Simulation summary

Within BEEF-vdW, a (110)-oriented surface of orthorhombic ordered SrPtGa₀.₅Al₀.₅ in Ibam (11.4 Å thick film) (remark: doubtful: it includes the strain energy of another functional's geometry) is found to have a surface energy of 0.80 J/m².
orthorhombic AlAu₂ in Cmc2₁ was studied in SevenNet-l3i5 (machine-learned potential), where its volume equals 17.4 Å³ per atom.
Within EAM (force field), monoclinic Co₂Pt₅Fe₃ in P2/m is found to have a bulk modulus of 222 GPa.
Within r2SCAN, a B(Ge) center in chalcopyrite ZnGeP₂ in I4̄2d (1/8 substitution) is found to have a lattice constant a of 5.384 Å, a lattice constant c of 10.62 Å, a mean distance from the doped site to its 4 nearest neighbours of 2.038 Å and a change in volume per atom of -3.353 %.
Within rSCAN, a neutral Ir vacancy in RuIrCu2Al8 in P422 (48-atom cell) is found to have a density of states within about 0.4 eV of the Fermi level of 0.386 states/eV per atom.
A (100)-oriented surface of orthorhombic PtSnO₄ in Cmmm (9.8 Å thick film) was studied in HSEsol, where its calculated smallest direct gap equals 0.599 eV.
Within r2SCAN, a neutral Hᵢ center in monoclinic Ti₃Nb₂C₅ in C2/m (30-site supercell) is found to have a density of states within about 0.4 eV of the Fermi level of 0.280 states/eV per atom.
Within r2SCAN, MgAg2Sn in P4/mmm is found to have a density of states within about 0.4 eV of the Fermi level of 0.279 states/eV per atom.
triclinic PtIrBaS₅O in P1 was studied in LDA (remark: doubtful: it includes the strain energy of another functional's geometry), where its energy of mixing from BaIrPtO6 and BaIrPtS6 in the P312 structure equals -62.79 meV/atom.
A Cd(Na) center (site 2 of 2) in rhombohedral BiTaNa₂O₆ in R3 (1/8 substitution) was studied in PET-MAD-S 1.6 (machine-learned potential), where its substitution energy equals 0.94 eV.
Within LDA, P substituting for O (site 2 of 3) in Sr2Sn3O8 in C2/m (1 in 16) is found to have a calculated gap between filled and empty levels of 0.102 eV.
Within mBEEF, a neutral Pd vacancy (site 2 of 2) in BaPd3Ge in Imma (30-atom cell, from the pure elements) (remark: doubtful: it includes the strain energy of another functional's geometry) is found to have a defect formation energy of 1.12 eV.
An isolated sheet of orange HgI₂ in I4₁/amd (layer count 2) was studied in HSE06+D3, where its electron affinity equals 4.35 eV.
tetragonal InIr₂Zr in P4/mmm was studied in r2SCAN-L, where its density of states within about 0.4 eV of the Fermi level equals 0.386 states/eV per atom.
An Ag(Pt) center in cubic PtFe₂ in Fd3̄m (1/8 substitution) was studied in PBEsol, where its density of states within about 0.4 eV of the Fermi level equals 0.883 states/eV per atom, its spin polarisation near the Fermi level equals -7.22 %, its net spin moment of the cell equals 39.14 μB and its largest spin moment on one atom equals 2.255 μB.
Within PBE0, rhombohedral TaAgO₃ in R3̄c is found to have a calculated widest gap near the Fermi level of 4.057 eV and a calculated gap between filled and empty levels of 4.057 eV.
A (110)-oriented surface of tetragonal SnVO₄ in I4₁md (13.9 Å thick film) was studied in r2SCAN, where its mean distance to the nearest neighbour equals 1.902 Å, its distance between the film's outermost nuclei equals 13.46 Å and its shortest distance between two atoms equals 1.735 Å.
A (110)-oriented surface of tetragonal CdBeSe₂ in I4̄2d (4.0 Å thick film) was studied in HSE06, where its ionization potential equals 6.79 eV.
Within PBEsol, an As(Si) center (site 2 of 2) in orthorhombic Pd₃CaSi₂ in Imm2 (1/12 substitution) is found to have a lattice constant a of 7.144 Å, a lattice constant b of 9.887 Å, a lattice constant c of 5.641 Å and a change in volume per atom of 0.890 %.
Within HSE03, a (100)-oriented surface of tetragonal Mo₂WO₆ in P4₂/mnm (7.4 Å thick film) is found to have a work function of 6.29 eV.
Within PBEsol, a neutral Ru(Ti) center in cubic RuTiBa₂O₆ in Fm3̄m (40-atom supercell, referenced to the pure elements) is found to have a defect formation energy of 7.11 eV.
Within r2SCAN+SOC, a (100)-oriented surface of tetragonal Ga₂PdPtCa in P4/nmm (4.1 Å thick film) is found to have a density of states within about 0.2 eV of the Fermi level of 0.427 states/eV per atom.
A neutral V(W) center (site 2 of 2) in trigonal AlMo₃W₂N₆ in P3m1 (48-site supercell) was studied in LDA, where its density of states within about 0.4 eV of the Fermi level equals 0.526 states/eV per atom.
Within PBEsol, Pd4Cu3InSn in Cm is found to have a density of states within about 0.4 eV of the Fermi level of 0.342 states/eV per atom, a highest zone-centre vibration of the computed cell of 207.5 cm⁻¹ and an energy of mixing from Pd4Cu3Sn2 and Pd4Cu3In2 in the C2/m structure of -2.235 meV/atom.
In substituting for Al in CaAuAl2 in Cmcm (1 in 16) was studied in HSE06, where its substitution energy equals 0.11 eV.
Within PBEsol+U, tetragonal Ag₂CuLiCl₄ in I4̄2m (remark: doubtful: it includes the strain energy of another functional's geometry) is found to have an energy of mixing from LiAg3Cl4 and LiCu3Cl4 in the I-42m structure of 2.887 meV/atom.
gamma-Li₃PS₄ was studied in GW (G0W0@r2SCAN), where its calculated widest gap near the Fermi level equals 4.910 eV and its calculated gap between filled and empty levels equals 4.910 eV.
CdBe2Se2S in Cc was studied in MS0 (remark: doubtful: it includes the strain energy of another functional's geometry), where its energy of mixing from CdBe2S3 and CdBe2Se3 in the Cc structure equals 6.806 meV/atom.
A Te(S) center (site 1 of 4) in monoclinic SbS₂ in C2/m (12.5% Te-doped) was studied in SCAN0, where its calculated widest gap near the Fermi level equals 2.216 eV and its calculated gap between filled and empty levels equals 2.216 eV.
Within PBEsol, the (11-20) surface of Sc4SnC2Se in P-6m2 (5.1 Å film) is found to have an ionization potential of 3.50 eV.
cubic FeCu₃Se₄ in P4̄3m was studied in PBEsol, where its lattice constant a equals 5.439 Å.
Within PBEsol, a (101)-oriented surface of tetragonal AuRu₄Sc₅ in P4/mmm (9.4 Å thick film) is found to have a work function of 3.49 eV.